{"compound": "amorphous InGaZnO4 (cooled at 270 K/ps)", "system": "O atom (bonded to 3 In and 1 Zn; 3.90 Å from the defect) at an O vacancy holding two H (charge 0; as two H on metals; the missing O was bonded to 1 In, 1 Ga and 2 Zn; nearest metals Ga at 1.8 Å, Zn at 2.0 Å, In at 2.2 Å, Zn at 2.3 Å and In at 3.6 Å)", "method": "DFT-r2SCAN", "remark": "not checked against measurements; a learned potential made the glass; with the core hole its sign may differ", "initial-state contribution to the O 1s binding energy shift from the average over O atoms in the defect-free film [eV]": -0.11, "initial-state oxygen 1s core-electron binding energy minus that of the same atom without the defect [eV]": 0.03}